{"compound": "baddeleyite (ZrO2)", "system": "Nb–vacancy defect pair (NbZr–VO), charge -2, spin 1/2, on the O site with 4 Zr at a mean 2.21 Å, about C1 symmetry, nucleus: Zr with 7 O at 2.05 to 2.28 Å, 3.47 Å from the atom with the most spin", "method": "DD-PBE0 on HSE06 geometries", "remark": "hardly checked against measurements for such a metal; the isotropic part lacks core polarization", "Zr-91 spin-dipolar hyperfine constant A_dip (A∥ = A_iso + 2A_dip) [MHz]": 0.50}
{"compound": "ordered Hf0.5Zr0.5O2", "space_group": "Pc, No. 7", "system": "Si–vacancy defect pair (SiHf–VO), polar orthorhombic phase, Hf and Zr in alternate (001) planes, charge +1, spin 1/2, on the O site with 2 Hf and 2 Zr at a mean 2.19 Å, about C1 symmetry, nucleus: Zr with 6 O at 2.06 to 2.27 Å, 3.4 Å from the atom with the most spin", "method": "r2SCAN on HSE06 geometries", "remark": "hardly checked against measurements for such a metal; this charge is never the stable one; the orbital term is left out, and may be large; the isotropic part lacks core polarization; in a test radical the isotropic part was over 25% off the all-electron value", "Zr-91 spin-dipolar hyperfine constant A_dip (A∥ = A_iso + 2A_dip) [MHz]": -8.44}